1. Ru2Co5Cu5 (P3m1, no. 156): PET-OMat-S (machine-learned potential) formation energy 0.12 eV/atom
2. Ca5Ga2Al (Fmmm, no. 69), zinc at the gallium position, 1/8 substitution: PBEsol substitution energy 0.63 eV
3. ZrS2 (R-3m), sheet, 3 layers: MS2 electron band mass 0.52 m₀
4. (001) PtBiS surface (P213, no. 198), 12.6 Å thick film: r²SCAN+SOC electronic density of states near the Fermi level (within about 0.2 eV) 0.249 states/eV per atom
5. δ-Pd2Al3 (P-3m1), Tl substituting for Al (11-fold site), 1 in 27: optB86b-vdW electronic density of states near the Fermi level (within about 0.4 eV) 0.245 states/eV per atom
6. MgHgZn3Te5 (Cm), neutral Mg-on-Zn antisite (site 2 of 3), 30-atom cell: HSE06 theoretical widest band gap in the vicinity of the Fermi level 1.413 eV, theoretical occupied-unoccupied gap 1.413 eV
7. Co2Ag2Cu (R3m, no. 160), neutral vacancy on the cobalt sublattice (next to 6 Ag and 6 Co), 35-atom cell, chemical potentials of the pure elements: SOGGA11 (remark: doubtful: it includes the strain energy of another functional's geometry) energy of formation 0.64 eV
8. Sc6Sn2S (P-3m1, no. 164): SCAN electronic density of states near the Fermi level (within about 0.4 eV) 1.013 states/eV per atom
9. TiNbGa6 (P4/mmm, no. 123), neutral titanium-on-gallium antisite defect (next to 8 Ga and 4 Ti), 32-atom cell, chemical potentials of the pure elements: PBEsol energy of formation 0.39 eV
10. BeCd3Zn2Te6 (P1, no. 1), lithium at the zinc position (site 1 of 2), 1/4 substitution: r2SCAN unit-cell edge length a 4.320 Å, lattice parameter b 7.315 Å, unit cell dimension c 11.82 Å, average distance from the dopant site to its 4 nearest neighbors 2.700 Å, ΔV_atom/V_atom -0.065 %
11. CoTeI (C2/m), sheet, 3 layers: HSE06 VBM depth below vacuum 5.26 eV
12. ordered Ga0.5Al0.5P (P3m1, no. 156), neutral vacancy on the phosphorus sublattice (next to 3 Al and 1 Ga), 36-atom cell, chemical potentials of the pure elements: PBEsol+D3 (remark: doubtful: it includes the strain energy of another functional's geometry) energy of formation 4.03 eV
13. (101) Ca2MgCu4 surface (I4/mcm, no. 140), 9.0 Å thick film: PBEsol electronic density of states near the Fermi level (within about 0.2 eV) 0.489 states/eV per atom
14. ordered Mg0.2Cd0.8Se0.2Te0.8 (Cm, no. 8), antimony at the tellurium position (site 4 of 4), 8.33% Sb doping: LDA theoretical widest band gap in the vicinity of the Fermi level 0.499 eV, theoretical occupied-unoccupied gap 0.000 eV
15. (110) Fr2Ni3S4 surface (Fmmm, no. 69), 7.6 Å thick film: PBEsol total magnetic moment per atom 0.15 μ_B/atom
16. Cs2TlH3F6 (C2/m, no. 12): WC theoretical bandgap 5.33 eV
17. (101) Rb2PoCl6 surface (I4/m, no. 87), 6.0 Å thick film: LDA EA 3.59 eV
18. Zr2RuZn (P4/mmm, no. 123): HISS (remark: doubtful) average band velocity magnitude at EF 4.922 10⁵ m/s
19. (100) SrRu2SiP surface (I4mm, no. 107), 6.2 Å thick film: r2SCAN mean distance to the closest neighbouring atom 2.489 Å, film thickness (nucleus to nucleus) 4.763 Å, shortest interatomic distance 2.252 Å
20. LiAlMo2O8 (P-1), V substituting for Mo (site 1 of 2), 1 in 8: PBEsol substitution energy 1.03 eV
21. Sc6As2S (C2/m), (110) surface, 14.1 Å film: optPBE-vdW electronic density of states near the Fermi level (within about 0.2 eV) 1.270 states/eV per atom
22. (001) Y2GeAs surface (Cmcm, no. 63), 7.9 Å thick film: r2SCAN work function 3.27 eV
23. (001) NiV2O6 surface (C2/c, no. 15), 8.0 Å thick film: HSE06 VBM depth below vacuum 9.18 eV
24. MgTiCu4 (F-43m, no. 216), hafnium at the titanium position, 1/4 substitution: TM (remark: doubtful: it includes the strain energy of another functional's geometry) substitution energy -0.49 eV